Calculated properties

Q: What does r2SCAN give for the neutral Ag vacancy in NASICON-type AgSn2(PO4)3 (silver chemical potential at its upper limit)?
A: The E_f (unrelaxed) is 1.69 eV and the change in total magnetization is 1 μ_B.

Q: What does r2SCAN+rVV10 give for a neutral Ti vacancy in La3TiSb5 [P63/mcm] (Ti-rich)?
A: The E_f (unrelaxed) is 2.75 eV and the change in total magnetization is 0.0 μ_B.

Q: What does r2SCAN give for the neutral S vacancy in GeNb3S6 [P63/mcm, No. 193] (sulfur chemical potential at its upper limit)?
A: The E_f (unrelaxed) is 3.73 eV and the change in total magnetization is 0.0 μ_B.

Q: What does r2SCAN give for the neutral Ba vacancy in BaAl(BO3)F2 [P-62c, No. 190] (barium chemical potential at its upper limit)?
A: The E_f (unrelaxed) is 13.55 eV and the change in total magnetization is 2 μ_B.

Q: What does r2SCAN give for the neutral Sr vacancy in Sr3In11 [Immm, No. 71] (under Sr-rich conditions, 4i site with fractional coordinates 0, 0, 0.31)?
A: The E_f (unrelaxed) is 2.47 eV.

Q: What does r2SCAN give for the neutral Zn vacancy in gamma-brass Ir2Zn11 (Wyckoff 8c, x = 0.39, y = 0.39, z = 0.39, zinc-rich)?
A: The E_f (unrelaxed) is 1.35 eV and the change in total magnetization is 0.0 μ_B.

Task: estimate the r2SCAN result for the neutral Mg vacancy in MgZnO2 [P3m1, No. 156] (magnesium chemical potential at its upper limit).
Answer: E_f (unrelaxed) 10.07 eV

Task: estimate the r2SCAN result for the neutral O vacancy in trirutile MgTa2O6 (8j, frac. coords. 0.3 0.3 0.32, μ_O at the O-rich limit).
Answer: E_f (unrelaxed) 7.11 eV and change in total magnetization 0.0 μ_B